Computed values

| crystal | system | method | result |
|---|---|---|---|
| third transition state in the aqueous cleavage of the Si-N bond of Si(NHSiH3)(NH2)2-NH2 (a cluster model of silicon nitride) by OH⁻ with N(CH3)4⁺ | 3 further explicit waters, etchant at 1 mol/L, its parts already together, associative path; at this point: Si-N breaks | ωB97M-V/SMD//B3LYP-D4 | Wiberg bond index of the Si–N bond to the leaving group 0.15; net atomic charge of the silicon centre from intrinsic atomic orbitals 1.76 e; q_IAO(leaving N) -0.83 e |
| second transition state in the aqueous cleavage of the Si-N bond of Si(OSiH3)(NH2)2-NHSiH3 (a cluster model of silicon oxynitride) by H2PO4⁻ | 3 further explicit waters, etchant at 1 mol/L, associative path; at this point: H transfer | ωB97M-V/SMD//B3LYP-D4 | Wiberg bond index of the Si–N bond to the leaving group 0.55; net atomic charge of the silicon centre from intrinsic atomic orbitals 1.76 e; q_IAO(leaving N) -1.08 e |
| second transition state in the aqueous cleavage of the Si-N bond of Si(OSiH3)(NH2)2-NHSiH3 (a cluster model of silicon oxynitride) by HF with H3PO4 | 3 further explicit waters, etchant at 1 mol/L, its parts already together, associative path; at this point: H transfer | ωB97M-V/SMD//B3LYP-D4 | Wiberg bond index of the Si–N bond to the leaving group 0.74; net atomic charge of the silicon centre from intrinsic atomic orbitals 1.81 e; q_IAO(leaving N) -1.16 e |
| the second intermediate in the aqueous cleavage of the Si-N bond of Si(NH2)(OH)2-NH2 (a cluster model of silicon nitride) by HO2⁻ (keeping its O-O bond) | 3 further explicit waters, etchant at 1 mol/L, associative path; at this point: adduct | ωB97M-V/SMD//B3LYP-D4 | Wiberg bond index of the Si–N bond to the leaving group 0.37; net atomic charge of the silicon centre from intrinsic atomic orbitals 1.77 e; q_IAO(leaving N) -0.76 e |
| the second transition state in the aqueous cleavage of the Si-N bond of Si(NHSiH3)3-NH2 (a cluster model of silicon nitride) by NH3 | 3 further explicit waters, etchant at 1 mol/L, associative path; at this point: H transfer | ωB97M-V/SMD//B3LYP-D4 | Wiberg bond index of the Si–N bond to the leaving group 0.53; net atomic charge of the silicon centre from intrinsic atomic orbitals 1.69 e; q_IAO(leaving N) -0.90 e |
| second intermediate minimum along the reaction coordinate for Si–N scission by H3PO4 in the water-solvated silicon nitride model cluster SiF3-NHSi(NH2)3 | 3 further explicit waters, etchant at 1 mol/L, associative path; at this point: adduct | ωB97M-V/SMD//B3LYP-D4 | Wiberg bond index of the Si–N bond to the leaving group 0.43; net atomic charge of the silicon centre from intrinsic atomic orbitals 2.02 e; q_IAO(leaving N) -0.97 e; Si-O WBO (newly formed bond) 0.67 |
| second intermediate in the H2SO4-assisted hydrolysis of the Si–N bond of SiF3-NHSiH3 (silicon nitride cluster model) in aqueous solution | 3 further explicit waters, etchant at 1 mol/L, its parts already together, associative path; at this point: adduct | ωB97M-V/SMD//B3LYP-D4 | Wiberg bond index of the Si–N bond to the leaving group 0.47; Si-O WBO (newly formed bond) 0.64 |
| first transition state in the aqueous cleavage of the Si-N bond of Si(NHSiH3)(OH)2-NHSiH3 (a cluster model of silicon nitride) by two HF | 3 further explicit waters, etchant at 1 mol/L, its parts already together, associative path; at this point: Si-F forms | ωB97M-V/SMD//B3LYP-D4 | Wiberg bond index of the Si–N bond to the leaving group 0.81; net atomic charge of the silicon centre from intrinsic atomic orbitals 1.85 e; q_IAO(leaving N) -1.18 e; WBI(Si–F, forming) 0.18 |
| the second intermediate in the aqueous cleavage of the Si-N bond of SiF3-N(SiH3)2 (a cluster model of silicon nitride) by OH⁻ | 4 further explicit waters, etchant at 1 mol/L, associative path; at this point: adduct | ωB97M-V/SMD//B3LYP-D4 | Wiberg bond index of the Si–N bond to the leaving group 0.70; net atomic charge of the silicon centre from intrinsic atomic orbitals 1.94 e; q_IAO(leaving N) -1.33 e; Si-O WBO (newly formed bond) 0.71 |
| the intermediate in the aqueous cleavage of the Si-N bond of Si(CH3)(NH2)2-NHSiH3 (a cluster model of SiCN) by OH⁻ with N(CH3)4⁺ | 3 further explicit waters, etchant at 1 mol/L, its parts already together, associative path; at this point: adduct | ωB97M-V/SMD//B3LYP-D4 | Wiberg bond index of the Si–N bond to the leaving group 0.73; net atomic charge of the silicon centre from intrinsic atomic orbitals 1.64 e; q_IAO(leaving N) -1.16 e; Si-O WBO (newly formed bond) 0.45 |
| the second transition state in the aqueous cleavage of the Si-N bond of Si(NH2)3-NH2 (a cluster model of silicon nitride) by F⁻ | 6 further explicit waters, etchant at 1 mol/L, associative path; at this point: H transfer | ωB97M-V/SMD//B3LYP-D4 | Wiberg bond index of the Si–N bond to the leaving group 0.54; net atomic charge of the silicon centre from intrinsic atomic orbitals 1.76 e; q_IAO(leaving N) -0.92 e |
| third transition state (TS3) in the mechanism by which HF breaks the Si–N bond of SiF3-N(CH3)2 (a cluster representing SiCN) in water | 3 further explicit waters, etchant at 1 mol/L, associative path; at this point: Si-O forms | ωB97M-V/SMD//B3LYP-D4 | Wiberg bond index of the Si–N bond to the leaving group 0.47; net atomic charge of the silicon centre from intrinsic atomic orbitals 2.03 e; q_IAO(leaving N) -0.49 e; WBI(Si–O, forming) 0.06 |